Calculated properties

Crystal; Space group; Method; Remark; ΔH_f [eV/atom]; experiment
wurtzite MgO; P63mc, No. 186; r²SCAN; -; -2.86; MgO (periclase): formation enthalpy -143.81 kcal/mol (single crystal, 298.15 K, macrocrystal)
rhombohedral Zr3N2; R-3m, No. 166; SevenNet-l3i5 (machine-learned potential); -; -1.44; -
Zr3Ti2N5; C2/m; MACE-MPA-0 (machine-learned potential); -; -1.70; -
MoRuSi; P-62m; LDA; doubtful: it includes the strain energy of another functional's geometry; -0.36; -
TiMoRu3Ni3; P4mm; rSCAN; doubtful: it includes the strain energy of another functional's geometry; -0.19; -
monoclinic YGa2AlN4; Pm, No. 6; PBEsol; doubtful: it includes the strain energy of another functional's geometry; -0.91; -
Ta2W2S5Se3; Cm; optB88-vdW; -; -0.99; -
rhombohedral ordered In0.2Ga0.4Al0.4P; R3m, No. 160; PBEsol; -; -0.41; -
tetragonal Cs2BaPbI6; P4/mmm, No. 123; LDA; doubtful: it includes the strain energy of another functional's geometry; -1.55; -
trigonal TaMoSe4; P-3m1, No. 164; r2SCAN+rVV10; doubtful: it includes the strain energy of another functional's geometry; -0.81; -
tetragonal Ba2ScTaO6; P4/mmm, No. 123; PBE; -; -3.16; -
tetragonal Lu4NiP; P4/mcc, No. 124; PBE; -; -0.59; -
orthorhombic Ta2NbN3; Pmm2, No. 25; PET-OMat-S (machine-learned potential); -; -1.14; -
RbLiCoO2; Cccm; PBE+U; -; -1.54; -
BaCO3; Pnma; SevenNet-l3i5 (machine-learned potential); -; -2.25; formation enthalpy -1216.3 kJ/mol (witherite, 298 K)
ZrNbC2; P4/mmm; PBE; -; -0.78; -